Simulation summary

[r²SCAN] 4H-SiC, Ge-H pair (Ge_Si–Hᵢ), on the quasi-cubic site of Si, net spin 0 μB at charge +1 and 1 μB at charge 0, in a metastable form at charge +1 (remark: a lower electronic state was found; one charge is never the lowest (negative U); such values missed their lab check): lattice relaxation energy in charge state +1, starting from the relaxed structure of charge state 0 = 2.36 eV